Simulation summary

cubic BAs, Be_B, charge -1, defect conc. 1E20 cm-3, w/o free-carrier scattering
functional: r2SCAN + T-matrix and Boltzmann transport
remark: this method missed its lab check on dopants that give free carriers
mean inverse phonon lifetime at 1.5 THz from defect-induced force-constant changes alone: 0.057 ns⁻¹
mean inverse phonon lifetime at 2 THz from defect-induced force-constant changes alone: 0.19 ns⁻¹
mean inverse phonon lifetime at 3 THz from defect-induced force-constant changes alone: 1.3 ns⁻¹
mean inverse phonon lifetime at 4 THz from defect-induced force-constant changes alone: 9.1 ns⁻¹
mean inverse phonon lifetime at 6 THz from defect-induced force-constant changes alone: 30 ns⁻¹
mean inverse phonon lifetime at 8 THz from defect-induced force-constant changes alone: 21 ns⁻¹

4H-SiC (P63mc), O_C, 4H host, 1 × 10^20 cm^-3 spin-1/2 defects of charge +1 on hexagonal carbon sites, scattering by free electrons and holes omitted
functional: r2SCAN + T-matrix and Boltzmann transport
remark: this method missed its lab check on dopants that give free carriers; the defect's scattering is probably a little low; leaves out scattering by the defect's spin or reorientation
mean inverse phonon lifetime at 2 THz from defect-induced force-constant changes alone: 0.32 ns⁻¹
mean inverse phonon lifetime at 3 THz from defect-induced force-constant changes alone: 1.9 ns⁻¹
mean inverse phonon lifetime at 4 THz from defect-induced force-constant changes alone: 7.7 ns⁻¹
mean inverse phonon lifetime at 6 THz from defect-induced force-constant changes alone: 120 ns⁻¹
mean inverse phonon lifetime at 8 THz from defect-induced force-constant changes alone: 120 ns⁻¹
mean inverse phonon lifetime at 12 THz from defect-induced force-constant changes alone: 90 ns⁻¹